Calculated properties

When LiTl3Cr2Cl9 in P-3m1 is calculated with r²SCAN+U, the barycentre of the filled part of the Cl 3p band referenced to the valence band edge Ev is -3.41 eV. We ran r²SCAN+U on orthorhombic TiVO4 in C2221 and found that its n-type DOS effective mass is 1.1 m₀, its conduction band effective density of states Nc at 300 K is 2.8e+19 cm^-3, its ΔE to next CB (same spin) is 1.29 eV, its separation between the spin-up and spin-down conduction band minima is 0.83 eV, its mh is 1.3 m₀ and its mh* (DOS) is 0.97 m₀. We ran r²SCAN on hexagonal La10In3Te3 in P-62m and found that its mean La Bader volume is 29.9 Å^3, its mean In Bader volume is 41.2 Å^3 and its mean Te Bader volume is 39.5 Å^3. When ZnFe2(SeO3)4 in Pc is calculated with r²SCAN+U, the single-crystal elastic constant C46 is -0.8 GPa. We ran r²SCAN+rVV10 on LuCmSe3 in Cmcm and found that its m*h,∥c is 0.27 m₀, its b-axis hole mass mh,b is 1.2 m₀ and its hole mass along the a-axis is 1.3 m₀. When tetragonal Sr2NiCuN in P4/mmm is calculated with r²SCAN, the worst-axis ρ0λ is 30.5 ×10⁻¹⁶ Ω m² and the current spin polarization is -25 %. We ran r²SCAN on Zr2Zn3Ga3 in Pmmm and found that its imaginary part of the interband dielectric function at 3 eV is 23 and its imaginary part of the interband dielectric function at 5 eV is 12. When tetragonal CoPtSnO6 in P42nm is calculated with HSE06, the largest absolute integrated magnetization in any Co atomic sphere is 3.10 μ_B, the largest absolute integrated magnetization in any Pt atomic sphere is 0.32 μ_B and the largest absolute integrated magnetization in any O atomic sphere is 0.27 μ_B. We ran HSE06 on LiEuCu2F8 in I422 and found that its calculated electronic band gap is 4.16 eV. We ran r²SCAN on hexagonal Mn4InGeC2 in P-6m2 and found that its largest spin magnetic moment in an atom-centered sphere is 2.34 μ_B, its mean spin-splitting energy over the uppermost 1 eV of the occupied bands is 0.021 eV, its average spin splitting in the lowest 1 eV of unoccupied states is 0.035 eV, its maximum spin polarisation of the current is 0.0 % and its min E(other magnetic orders) − min E(altermagnetic orders) is 3.1 meV per magnetic atom. We ran r²SCAN on hexagonal TiTa3Se6 in P6322 and found that its calculated electronic band gap is 0.00 eV. We ran r²SCAN shifted to the HSE06 gap on Sc2Zr5O13 in R3 and found that its static refractive index n(0) is 2.11, its optical dielectric constant is 4.47, its 589 nm refractive index is 2.15, its optical birefringence (λ → ∞) is 0.005, its optical anisotropy Δn (589 nm) is 0.005 and its Abbe number is 39. When rhombohedral Ni3AgSi6 in R-3m is calculated with r²SCAN, the real relative permittivity (n² − k²) at 633 nm is 5.4 and the Im(ε) at 633 nm is 19. When KTl3Be2F8 in P-3m1 is calculated with r²SCAN, the n-type DOS effective mass is 1.2 m₀, the conduction band effective density of states Nc at 300 K is 3.4e+19 cm^-3, the spacing of the two lowest CBs is 0.88 eV, the mh is 3.1 m₀, the mh* (DOS) is 11 m₀ and the NV (300 K) is 9.6e+20 cm^-3. When Ba4LaTi5O15 in C2/m is calculated with r²SCAN+U, the worst-axis ρ0λ is 67.7 ×10⁻¹⁶ Ω m² and the current spin polarization is 98 %. When hexagonal CaFe6Ge6 in P6/mmm is calculated with r²SCAN, the mean Ca Bader volume is 11.7 Å^3, the mean Fe Bader volume is 11.9 Å^3 and the mean Ge Bader volume is 17.0 Å^3. When monoclinic La2RhSi2 in C2/m is calculated with r²SCAN, the calculated electronic band gap is 0.00 eV. When hexagonal CaNi4C in P6/mmm is calculated with r²SCAN, the EFG tensor eigenvalue Vzz for C is -0.06 ×10²¹ V/m² and the η of the EFG at C is 0.00. When cubic La6Mg23Te in Fm-3m is calculated with r²SCAN, the imaginary part of the interband dielectric function at 0.5 eV is 75, the imaginary part of the interband dielectric function at 0.75 eV is 70, the imaginary part of the interband dielectric function at 1 eV is 51, the imaginary part of the interband dielectric function at 1.25 eV is 39, the imaginary part of the interband dielectric function at 1.5 eV is 32 and the imaginary part of the interband dielectric function at 2 eV is 19. When Heusler ScPt2In is calculated with r²SCAN, the mean Sc Bader volume is 9.9 Å^3, the mean Pt Bader volume is 22.5 Å^3 and the mean In Bader volume is 15.3 Å^3. When hexagonal Y2ZrZn6 in P6/mmm is calculated with r²SCAN, the width of the photon-energy range with hyperbolic dispersion is 0.00 eV and the mean interband ε″ (800–2500 nm) is 30. We ran HSE06 on monoclinic CsMgPO4 in P21/c and found that its calculated electronic band gap is 6.43 eV. We ran r²SCAN on tetragonal ScZr2InN in P4/mmm and found that its mean Sc Bader volume is 11.6 Å^3, its mean Zr Bader volume is 16.8 Å^3, its mean In Bader volume is 31.9 Å^3 and its mean N Bader volume is 13.2 Å^3. We ran r²SCAN + SOC on Ta3VRu4 in Pmmm and found that its orbital magnetic moment of vanadium with spins along the b axis is -0.007 μ_B and its V orbital moment for magnetization along the a axis is -0.022 μ_B. We ran r²SCAN+U shifted to the HSE06 gap on NbVF6 in P-1 and found that its static refractive index n(0) is 1.81, its optical dielectric constant is 3.27, its 589 nm refractive index is 1.94, its optical birefringence (λ → ∞) is 0.078, its optical anisotropy Δn (589 nm) is 0.517 and its photon energy at which the direct absorption coefficient reaches 1 μm⁻¹ is 1.82 eV. We ran r²SCAN+U on Sr2CoPtO6 in P21/c and found that its Sr 4d partial density of states at the Fermi level per eV per Sr atom is 0.055, its Co 3d partial density of states at the Fermi level per eV per Co atom is 0.14, its Pt 5d partial density of states at the Fermi level per eV per Pt atom is 1.24 and its O 2p partial density of states at the Fermi level per eV per O atom is 0.37. We ran r²SCAN on tetragonal SrAu2ZnSi in I-4m2 and found that its mean Sr Bader volume is 18.9 Å^3, its mean Au Bader volume is 27.0 Å^3, its mean Zn Bader volume is 14.5 Å^3 and its mean Si Bader volume is 17.0 Å^3. We ran r²SCAN on tetragonal BaAu2Ge in I-4m2 and found that its reflectivity (450 nm) is 48 %, its reflectivity (550 nm) is 48 %, its reflectivity (633 nm) is 47 % and its reflectivity (650 nm) is 47 %. We ran r²SCAN shifted to the HSE06 gap on hexagonal Nd3CuSiS7 in P63 (remark: 4f levels left out) and found that its calculated blueshift of the absorption onset from the bandgap is 0.41 eV, its photon energy at which the direct absorption coefficient reaches 10 μm⁻¹ is 3.54 eV, its direct contribution to the absorption coefficient at 589 nm is 0.00 per μm and its ideal solar cell efficiency η (thickness L = 0.5 μm, direct absorption) is 4.9 %. When monoclinic Tl4OIF in P21/m is calculated with r²SCAN+rVV10, the formation enthalpy is -0.97 eV per atom. We ran r²SCAN shifted to the HSE06 gap on BaSr3Zr4O12 in Pm and found that its photon energy at which the direct absorption coefficient reaches 1 μm⁻¹ is 5.35 eV, its calculated blueshift of the absorption onset from the bandgap is 0.23 eV, its photon energy at which the direct absorption coefficient reaches 10 μm⁻¹ is 5.70 eV, its direct contribution to the absorption coefficient at 589 nm is 0.00 per μm and its ideal solar cell efficiency η (thickness L = 0.5 μm, direct absorption) is 0.0 %. We ran r²SCAN on tetragonal CaCu3Ga4 in P4/mmm and found that its magnitude of e²qQ/h at the Ga site is 8.10 MHz and its frequency of the uppermost Ga NQR line is 4.45 MHz.